* Ca₂LaAl₉ in R3̄m, #166: PET-OMat-S (machine-learned potential) shear modulus (Hill average) 39.21 GPa, Young's modulus (Hill average) 97.94 GPa, elastic constant C11 117.5 GPa, elastic constant C12 35.04 GPa, elastic constant C13 37.26 GPa, elastic constant C33 132.0 GPa